crystal & symmetry & system & functional & remark & result \\
\hline
orthorhombic Lu$_7$Bi$_8$ZrO$_{32}$ & I222 & (100) slab & r²SCAN & - & E$_{vac}$ − E$_F$ 5.31 eV \\
NdNiRu & Imma & - & r²SCAN & - & atomic volume 17.2 Å3/atom \\
tetragonal LiCo$_{11}$Ga$_{24}$ & I4/mmm & dilute solid solution of lithium & r²SCAN & with the Li on Ga & impurity solution enthalpy -0.19 eV; E$_{sol}$(dopant) at the solubility limit 0.35 eV; volume change per dopant atom -0.3 Å^3 \\
triclinic BaP$_8$ & P-1 & - & the study of doping limits (r²SCAN+rVV10, against HSE06's band edges) & - & n-type pinning energy below the CBM -0.08 eV; p-type pinning level E$_{pin}$ − E$_{VBM}$ -0.38 eV \\
monoclinic ordered AuIn$_{0.5}$Ga$_{0.5}$ & P2$_1$/m & $\mathrm{V_{Ga}}$ (q = 0) & r²SCAN+rVV10 & - & M$_{tot}$(with vacancy) − M$_{tot}$(pristine) 0.00 Bohr magnetons \\
cupromolybdite (Cu$_3$Mo$_2$O$_9$) & - & (103) slab & r²SCAN & - & surface formation energy 0.38 J/m² \\
MgFeCrO4 & Imma & (110) surface & r²SCAN+U & - & surface formation energy 1.48 J/m² \\
orthorhombic MgZr$_{31}$Ga$_{16}$ & Fmm2 & - & r²SCAN & - & magnetic moment per atom 0.00 Bohr magnetons per atom \\
Y2Rh2In & Immm & - & r²SCAN & - & calculated E$_g$ 0.00 eV \\
Cr3Si-type Nb$_3$Sb & - & - & r²SCAN & - & lowest E$_f$ (antisite pair) 2.92 eV \\
orthorhombic Ti$_3$Si$_4$ & Cmcm & - & r²SCAN & - & D$_{calc}$ 4.15 g/cc; decomposition energy ΔE$_d$ (compound minus competing phases) 105 meV per atom; cohesive energy of the solid 5.26 eV atom⁻¹; D(E$_F$) 0.48 per eV per atom \\
klockmannite CuSe & P63/mmc & (11-21) surface & r²SCAN & perhaps lowered by a distortion & surface formation energy 0.39 J/m² \\